Calculated properties

Zn3STe2 (Imm2); BEEF-vdW; ΔE_f: -0.6 eV/atom
Fe₂Co₄NiPtB₄ (Amm2, orthorhombic); LDA; density of electronic states g(E) within roughly 0.4 eV on either side of the Fermi level: 0.974 states/eV per atom; electron spin polarization in an energy window around E_F: -45.50 %; max. atomic spin moment m_s: 2.105 Bohr magnetons
Fe2CoGe (P4/mmm), on the lattice of Fe2SiGe; HSE06 (remark: doubtful); lowest zone-centre optic mode frequency (negative when imaginary): 81.89 1/cm
V2Rh2ZnIn (P4mm); PET-MAD-S 1.6 (machine-learned potential); average volume per atom: 15 Å^3/atom
SrCa₃Cu (Pm3̄m, cubic), constrained to the SrCa₃Pt lattice; r2SCAN; electron-phonon coupling constant λ: 0.200; average distance an electron travels between collisions at 300 K: 12.44 nm
Ti2SiGe (P2/m); HSE06; density of electronic states g(E) within roughly 0.2 eV on either side of the Fermi level: 0.336 states/eV per atom; G_Hill: 40.21 GPa; VRH Young's modulus: 109.3 GPa; Poisson's ratio (Hill): 0.359; longitudinal sound velocity v_l (polycrystalline): 5.841 km s⁻¹; isotropic aggregate V_S: 2.736 km s⁻¹
Rh2Ni3 (Immm); LDA; net magnetization: 0.0 Bohr magnetons per atom
LiBeP (P6₃/mmc, hexagonal); HSE06; computed direct gap E_g,dir: 2.705 eV
Al₂O₃ (Pnma, orthorhombic); r2SCAN (remark: doubtful: two programs disagree under PBEsol); c lattice constant: 14.24 Å
VNbN₂ (Pmm2, orthorhombic); PBEsol; average volume per atom: 10 Å^3/atom
K₂AuBrCl₃ (Amm2, orthorhombic); r2SCAN; mean nearest-neighbor distance d_NN(Cl): 2.445 Å
Li₃GaI₄ (I4/mmm, tetragonal); PET-OMat-S (machine-learned potential); ΔE_f: -1.1 eV/atom